Calculated properties

[PBEsol + transition-state theory with r2SCAN vibrations] palladium monosilicide (Pnma, no. 62), 0.2 at.% Pd-rich (remark: the same calculation in r2SCAN missed its lab check on diffusion in compounds; a lower path may exist): local Arrhenius slope at 300 °C, as an activation energy, of the net-transport (not tracer) diffusivity of Si in the a direction = 1.39 eV, lg D of Si parallel to a at 100 °C, mass-transport diffusivity rather than tracer diffusivity, D in cm² s⁻¹ = -21.9, lg D of Si parallel to a at 300 °C, mass-transport diffusivity rather than tracer diffusivity, D in cm² s⁻¹ = -15.3, lg D of Si parallel to a at 400 °C, mass-transport diffusivity rather than tracer diffusivity, D in cm² s⁻¹ = -13.5